Within DFT-r2SCAN, a Ga atom (bonded to 5 O; 3.75 Å from the defect) at an O vacancy (charge +2; the missing O was bonded to 1 In, 1 Ga and 2 Zn; nearest metals In at 2.4 Å, Zn at 2.4 Å, Ga at 2.6 Å, Zn at 3.0 Å and Zn at 3.2 Å) in amorphous phase of InGaZnO$_4$ (270 K/ps quench) (remark: not checked against measurements; a learned potential made the glass; without the cell's charged background, about 0.2 eV higher per unit of positive charge; with the core hole its sign may differ) is found to have a Ga 1s XPS binding energy shift (initial-state approximation) referenced to the mean of all Ga sites in the defect-free film of 0.00 eV and a Ga 1s binding energy shift in the initial-state approximation, relative to the same atom without the defect of -0.06 eV.